ZrS₃ in P2₁/m, +1.5% uniaxial strain along [100] by r2SCAN+D3(BJ) => lowest zone-center optical phonon frequency (negative if imaginary) 83.43 cm^-1
Zr₂PbGeS₆Se₂ in Cm by PET-OMat-S+D3(BJ) (machine-learned potential) => formation energy from the elements -0.9 eV atom⁻¹
Mg₂SrBr₆ in P6̄2m by LAK => electron band mass 0.32 m0
Sc2O2Se in P-3m1 by r2SCAN+rVV10 => formation energy from the elements -3.3 eV atom⁻¹